formula, symmetry, system, theory, remark, result
hexagonal Zr3O, P6322, "Co replacing Zr, on 1 of 18 sublattice sites", DFT-r2SCAN, -, "unit-cell edge length a 5.650 Å; lattice constant c 5.164 Å; doped-site bond distance d_avg, averaged over the 2 nearest neighbours 2.647 Å; relative change in volume per atom -0.867 %"
Mg2Pt3Ga2, R-3m, "neutral C interstitial, 28-atom cell, from the pure elements", mBEEF, doubtful: it includes the strain energy of another functional's geometry, E_f 3.7 eV
NbW3C4, Fmm2, -, PET-OMat-S (machine-learned potential), -, average volume per atom 11 A^3/atom
monoclinic Cd8S2Se5Te, Cm, "neutral Se vacancy (site 2 of 5), 32-atom cell, μi = μi(pure element)", r2SCAN+D4, doubtful: it includes the strain energy of another functional's geometry, E_f 3.1 eV
hexagonal AuCoS2, P63/mmc, "Rh replacing Co, on 1 of 8 sublattice sites", DFT (LDA), -, theoretical energy separation between the highest filled and lowest empty states 0.192 eV
Cs4In2SeCl9, Cm, far pair, PET-OMat-S (machine-learned potential), -, pairwise interaction energy ΔE_int (positive = repulsive) -0.194 eV
tetragonal Ba2CaMg3, P4/mmm, -, MACE-MPA-0 (machine-learned potential), -, bulk modulus K 18 GPa
tetragonal MgGeP2, I-42d, "Si replacing Mg, on 1 of 8 sublattice sites", DFT-PBEsol, -, ΔE_sub 2.0 eV
tetragonal YTiNbIr2(100) surface, I-4m2, 4.3 Å thick film, DFT-PBEsol, -, workfunction 4.0 eV
orthorhombic TiIn(100) surface, Pmma, 9.7 Å thick film, DFT-r2SCAN, -, mean density of states in a window of roughly ±0.2 eV centred on EF 1.290 states/eV per atom
trigonal Zr3TiSb2As2, P3m1, -, optB88-vdW, -, mean density of states in a window of roughly ±0.4 eV centred on EF 0.405 states/eV per atom
tetragonal Sc2FeAg, P4/mmm, -, DFT (LDA), -, min. optical phonon freq. at Γ (imag. as negative) 112.3 cm^-1
InGeO3, P-31m, "As substituting for Ge, 1 in 6", DFT (LDA), -, theoretical largest eigenvalue gap in the neighborhood of the Fermi level 0.732 eV; theoretical energy separation between the highest filled and lowest empty states 0.000 eV
hexagonal TaSn2(11-20) surface, P6222, 6.2 Å thick film, SevenNet-0 (machine-learned potential), -, surface formation energy 0.4 J m⁻²
tetragonal Ba2CaAu3Sn4, P-4m2, "neutral O in an interstitial position, 30-atom cell, μi = μi(pure element)", DFT-PBEsol, -, E_f -3.1 eV
monoclinic Sr2In2O5, C2/m, -, SevenNet-0 (machine-learned potential), -, VRH shear modulus G 41.91 GPa; E_Hill 111.4 GPa; Poisson's ratio νH in the Hill approximation 0.329; vL (polycrystal) 5.307 km/s; aggregate shear-wave velocity VS 2.679 km/s; Debye characteristic temperature from elastic data 360.0 K
monoclinic YNbO4(010) surface, P2/c, 10.8 Å thick film, DFT-r2SCAN, -, EA 3.6 eV
orthorhombic HfNb2TiO8(100) surface, Imm2, 10.1 Å thick film, DFT-HSE06, doubtful: a label or description may not fit the structure that was computed, workfunction 3.8 eV
YAu2Al4Si, P4/nmm, "neutral Al-on-Au antisite (8-fold site), 32-atom cell", v2-sregTM, -, mean density of states in a window of roughly ±0.4 eV centred on EF 0.272 states/eV per atom
MnP-type PtSi, -, "Rh replacing Pt, Rh doping level: 6.25%", DFT-r2SCAN, -, mean density of states in a window of roughly ±0.4 eV centred on EF 0.238 states/eV per atom
cubic UAgCu4, F-43m, "In replacing Ag, In doping level: 25%", DFT-PBEsol, not the ground state, "unit-cell edge length a 7.073 Å; doped-site bond distance d_avg, averaged over the 16 nearest neighbours 2.986 Å; relative change in volume per atom 1.690 %"
hexagonal LaCu4Ga6, P-6m2, "neutral Cu vacancy (9-fold site), 33-atom cell, μi = μi(pure element)", BEEF-vdW, doubtful: it includes the strain energy of another functional's geometry, E_f 0.0 eV
hexagonal Co3Ag(11-20) surface, P-6m2, 3.9 Å thick film, MACE-MPA-0 (machine-learned potential), -, surface formation energy 1.7 J m⁻²
triclinic TlSnCl3, P-1, "neutral interstitial Sn, 30-atom cell, μi = μi(pure element)", rev-vdW-DF2, doubtful: it includes the strain energy of another functional's geometry, E_f 1.5 eV